DFT results

| Crystal | Space group | Method | Mean atomic volume [Å^3/atom] |
|---|---|---|---|
| CoNiIr3In2 | Aem2 | r2SCAN meta-GGA | 14.9 |